Calculated properties

At the optB88-vdW//rev-vdW-DF2 level, SiHCl2 adsorbed on Si-terminated NiSi2(111) precovered with 8.7 Cl per nm² (1.15 nm² cell) (remark: the same calculation in rev-vdW-DF2 missed its lab check on clean surfaces; the surface itself rearranges; an adsorbed state may be short-lived) shows a formation energy E_f with respect to gaseous HCl, SiH4 and H2 of -1.00 eV and a change in adsorption energy relative to the clean surface (positive = weaker binding) of 1.54 eV.

At the RPBE//rev-vdW-DF2 level, OH on N(CH3)2/Mo(321) at a precoverage of 3.6 N(CH3)2/nm² (1.11 nm² surface supercell) (remark: the same calculation in rev-vdW-DF2 missed its lab check on clean surfaces) shows a formation energy with H2O(g) and H2(g) as reference states of -0.88 eV and a change in adsorption energy relative to the clean surface (positive = weaker binding) of 0.57 eV.

According to HISS, a near-interface H_i at the GaN(1-100)/SiO2 interface (0.1 Å into the amorphous SiO2 from interface 1, bonded to 1 O at charge +1, bonded to 1 Si at charge -1, Fermi level at the VBM of GaN, against H2 molecules) (remark: one site in one model; its depth differs with its charge; not checked against measurements) has an E_form(q = +1) of -3.09 eV.

At the RPBE//rev-vdW-DF2 level, O adatom on Rh(111) already carrying 3.0 PF3 species/nm² (1.01 nm² surface supercell) (remark: the same calculation in rev-vdW-DF2 missed its lab check on clean surfaces) shows a formation energy with H2O(g) and H2(g) as reference states of 0.70 eV and a change in adsorption energy relative to the clean surface (positive = weaker binding) of 0.09 eV.

According to HSE06 (relaxed in HSE06), interstitial O in amorphous In-Zn oxide (In:Zn = 1:2) (at a site where it rests at charge 0 as a peroxide ion, with O bonded to Zn at 1.97 Å, Zn at 2.08 Å, and O bonded to In at 2.13 Å, In at 2.23 Å, Zn at 2.42 Å, Fermi level at the conduction band minimum, against ½O2) (remark: a learned potential made the glass; not checked against measurements, and a related check on crystals missed; one site in one model; includes a lasting rearrangement of the glass) has an E_form, charge state -2 of -0.09 eV.

At the optB88-vdW//rev-vdW-DF2 level, Ir(PF3)4 on N-precovered Ir(111) (3.7 N/nm²) (1.61 nm² surface supercell) (remark: the same calculation in rev-vdW-DF2 missed its lab check on clean surfaces; an adsorbed state may be short-lived) shows a formation energy relative to Ir(s), HF(g), PH3(g) and H2(g) of -9.17 eV.

According to HISS, interstitial O near the interface of Al2O3 on cation-terminated In0.5Ga0.5As(001) (6.0 Å into the In0.5Ga0.5As from interface 2, the lower cation-terminated (001) face of In0.5Ga0.5As against Al2O3, bonded to 1 As + 1 Ga + 1 In at charge +2, bonded to 2 Ga + 2 In at charge -2, Fermi level at the VBM of In0.5Ga0.5As, against O2 molecules) (remark: one site in one model; not checked against measurements) has an E_form(q = 0) of -1.25 eV.

According to HISS, interstitial O in amorphous In-Ga-Zn-O with an In:Ga:Zn atomic ratio of 2:1:3 (at a site where it rests at charge 0 as a peroxide ion, with O bonded to Zn at 1.98 Å, Zn at 2.06 Å, Zn at 2.07 Å, and O bonded to Zn at 1.92 Å, In at 2.20 Å, Fermi level at the conduction band minimum, against ½O2) (remark: a learned potential made the glass; not checked against measurements, and a related check on crystals missed; one site in one model) has an E_form, charge state 0 of 0.48 eV and an E_form, charge state -2 of -1.83 eV.

According to r2SCAN, As on Si's site near the interface of SiO2 on Si(001) (model 3) (1.6 Å into the amorphous SiO2 from interface 2, at a site bonded to 4 O, Fermi level at the VBM of Si, against grey As and Si) (remark: one site in one model; not checked against measurements) has an E_form(q = 0) of 5.74 eV and an E_form(q = -1) of 6.40 eV.

At the HISS level, interstitial H near the interface of Si2N2O on Si(001) (4.5 Å into the amorphous Si2N2O from interface 2, bonded to 1 N at charge +1, bonded to 1 N at charge -1, Fermi level at the VBM of Si, against H2 molecules) (remark: one site in one model; its depth differs with its charge; not checked against measurements) shows an E_form(q = +1) of -1.57 eV.

At the HISS level, hydrogen interstitial close to the amorphous La2O3/amorphous SiO2 interface (interface 1, 5.5 Å into a-La2O3, bonds to 1 La + 1 O (q = +2) and to 4 La (q = -1), Fermi energy at the top of the a-La2O3 valence band, relative to H2 molecules) (remark: one site in one model; includes a wider rearrangement of the stack; not converged with the cell's size; its depth differs with its charge; not checked against measurements) shows an E_form(q = +1) of -3.97 eV.

At the r2SCAN+rVV10//rev-vdW-DF2 level, Al(Me-amd)I adsorbed on Al-terminated NiAl(100) (Me-amd: N,N'-dimethylacetamidinate) (remark: the same calculation in rev-vdW-DF2 missed its lab check; some starts fell apart, so it may be short-lived) shows a formation energy E_f with respect to solid aluminum and gaseous CH4, NH3, HI and H2 of -0.21 eV.

According to r2SCAN+rVV10//rev-vdW-DF2, atomic H adsorbed on Al/Ir-terminated IrAl(110) precovered with 4.9 I per nm² (1.02 nm² cell) (remark: the same calculation in rev-vdW-DF2 missed its lab check on clean surfaces) has a formation energy relative to H2(g) of -0.35 eV and a change in adsorption energy relative to the clean surface (positive = weaker binding) of 0.39 eV.

According to optB88-vdW//rev-vdW-DF2, CH2OH adsorbed on the (0001) face of ruthenium with an existing adlayer of 2.5 acac/nm² (1.59 nm² cell, acac: acetylacetonate) (remark: the same calculation in rev-vdW-DF2 missed its lab check on clean surfaces) has a formation energy E_f with respect to gaseous CH4, H2O and H2 of 0.84 eV.

According to rev-vdW-DF2, atomic O adsorbed on Si-terminated MnP-type RhSi(011) (axes b < a < c) precovered with 15.2 Si per nm² (1.58 nm² surface supercell) (remark: this method missed its lab check on clean surfaces) has a formation energy with H2O(g) and H2(g) as reference states of -1.21 eV and a change in adsorption energy relative to the clean surface (positive = weaker binding) of -1.35 eV.

At the optB88-vdW//rev-vdW-DF2 level, Al(CH3)2Cp adsorbed on Al/Ru-terminated RuAl(110) (remark: the same calculation in rev-vdW-DF2 missed its lab check; an adsorbate's ring lies on the surface, and has nearly left its metal; some starts fell apart, so it may be short-lived) shows a formation energy (against Al(CH3)2Cp(g)) of -2.82 eV and a formation energy relative to Al(s), CH4(g) and H2(g) of 4.02 eV.

According to HISS, interstitial carbon close to the interface of SiO2 with the (1-100) face of 4H-SiC (5.1 Å into the amorphous SiO2 from interface 2, bonded to 1 O + 1 Si at charge +2, bonded to 1 O + 2 Si at charge -2, Fermi level at the VBM of 4H-SiC, against graphite) (remark: one site in one model; includes a wider rearrangement of the stack; not checked against measurements) has an E_form(q = 0) of 4.15 eV.

According to r2SCAN+rVV10//rev-vdW-DF2, adsorbed SiH3SiH2 on the silicon-terminated (10-12) surface of NbSi2 already bearing 3.9 N(CH3)2 per square nanometer (1.53 nm² surface supercell) (remark: the same calculation in rev-vdW-DF2 missed its lab check on clean surfaces; the surface itself rearranges; the layer rearranges into a higher form than its reference, and a lower one may exist; an adsorbed state may be short-lived) has a formation energy with SiH4(g) and H2(g) as reference states of -0.99 eV and a change in adsorption energy relative to the clean surface (positive = weaker binding) of 0.54 eV.

At the optB88-vdW//rev-vdW-DF2 level, OH adsorbed on the Ru/Si-terminated (110) facet of RuSi with CsCl-type structure at an O precoverage of 13.4 per nm² (0.97 nm² surface supercell) (remark: the same calculation in rev-vdW-DF2 missed its lab check on clean surfaces; the surface itself rearranges; the layer rearranges into a lower form than its reference; may include a further rebuilding of the surface) shows a formation energy with H2O(g) and H2(g) as reference states of -1.05 eV and a change in adsorption energy relative to the clean surface (positive = weaker binding) of -0.46 eV.

According to HSE06+D3(BJ), an O vacancy near the a-Al2O3/SnO(001) interface (Al2O3 (amorphous), 4.9 Å in from interface 2, site with aluminum coordination 3, μ_e at the SnO valence band top, energy referred to O2 molecules) (remark: one site in one model; not checked against measurements) has an E_form(q = +1) of 6.86 eV and an E_form(q = 0) of 6.53 eV.

At the PBEsol on r2SCAN geometries level, a neutral Os monovacancy (VOs) in AlOs (#221) (Δμ_i ≤ 0 and vacancy E_f ≥ 0 as the only bounds on the rich limits, no limits from other compounds) (remark: not checked against measurements) shows an energy of formation at Os-rich chemical potentials of 1.39 eV and an energy of formation at Al-rich chemical potentials of 0.69 eV.

At the HSE06 level, the H interstitial near the interfaces of a ZrO2/SiO2/Si(001) gate stack (0.7 Å into the amorphous SiO2 from interface 2, the first interface of SiO2 with ZrO2, bonded to 1 O at charge +1, bonded to 1 Zr at charge -1, Fermi level at the VBM of Si, against H2 molecules) (remark: one site in one model; the H stays a proton, with its electrons on the stack's own atoms; not checked against measurements) shows an E_form(q = 0) of 2.11 eV.

At the HISS level, Al_Si near the interface of the Si3N4-capped polar faces of Al0.25Ga0.75N (0.8 Å into the amorphous Si3N4 from interface 2, the N face, (000-1), of Al0.25Ga0.75N against Si3N4, at a site bonded to 4 N, Fermi level at the VBM of Al0.25Ga0.75N, against fcc Al and Si) (remark: one site in one model; a hybrid's energy for a metal is a doubtful reference; not checked against measurements) shows an E_form(q = 0) of 1.40 eV and an E_form(q = -1) of 2.84 eV.

According to HSE06, interstitial H near the interface of orthorhombic Hf0.5Zr0.5O2(100) on amorphous Al2O3 (1.4 Å into the orthorhombic Hf0.5Zr0.5O2 from interface 1, bonded to 1 O + 1 Zr at charge +1, bonded to 2 Hf + 1 Zr at charge -2, Fermi level at the VBM of orthorhombic Hf0.5Zr0.5O2, against H2 molecules) (remark: one site in one model; not checked against measurements) has an E_form(q = +1) of -2.98 eV, an E_form(q = -1) of 5.10 eV and an E_form(q = -2) of 11.00 eV.